[HISS] N_O near the a-SiO₂/a-InGaZnO₄ interface, 3.0 Å from interface 1 on the amorphous InGaZnO₄ side (remark: one site in one model; a metastable level in HSE06; the glass itself may hold the carrier; includes a wider rearrangement of the stack; its depth differs with its charge; the same calculation in HSE06 missed its lab check): (+1/0) charge transition level above the VBM of amorphous InGaZnO₄ = 3.03 eV